CsRuP2O7 (space group C2) by r2SCAN shifted to the HSE06 gap -> refractive index at 589 nm (along c) 1.58, refractive index at 589 nm (along b) 1.73, refractive index at 589 nm (along a) 1.75